hexagonal BaO (space group P6₃/mmc, No. 194) / the RPA on a second structure type (on r²SCAN's orbitals) / RPA relative energy of the rock-salt structure -59 meV atom⁻¹
wurtzite MgTe (space group P63mc) / the RPA on a second structure type (on r²SCAN's orbitals) / RPA relative energy of the rock-salt structure 50 meV atom⁻¹